Computed values

Crystal; System; Method; Remark; Result
a-InGaZnO4 model prepared by cooling at 270 K/ps; O atom (bonded to 1 In and 2 Ga at 1.81 to 2.13 Å), pristine, quenched model 4; DFT (r2SCAN); "such values missed their lab check; a learned potential made the glass"; "¹⁷O QCC (C_Q) 4.38 MHz; η_Q 0.63"
α-cristobalite SiO2(101) with 4.9 single silanols per nm²; "N atom (in C6H20HfLaN3O2; bonded to 2 C, Hf and La) of the adsorbed product of the step La-O-H* + Hf(NMe2)4 → La-O-Hf(NMe2)3* + HNMe2 (earlier: LaCp3 binds at O-H and loses Cp as CpH, then H2O replaces the grafted group's Cp with OH, releasing CpH (twice)), coverage 0.61 per nm²"; PBEsol ΔSCF on r²SCAN+rVV10 geometries; "not checked against measurements; the product may have lower forms"; core-level shift (CLS) of N 1s referenced to the N atom with 2 C and one Hf as nearest neighbors in an isolated Hf(NMe2)4 molecule 0.82 eV